Calculated properties

[harmonic transition-state theory on r2SCAN+rVV10//rev-vdW-DF2] *CH3CH2O → *CH3CHO + *H over Pt(111) (remark: the same calculation in rev-vdW-DF2 missed its lab check on barriers): log10 of the forward rate coefficient in s⁻¹ at 200 °C = 11.4, log10 of the forward rate coefficient in s⁻¹ at 300 °C = 11.7, log10 of the forward rate coefficient in s⁻¹ at 400 °C = 11.9, lg(k_rev/s⁻¹) at 300 °C, site-normalised, unit coverages = 6.7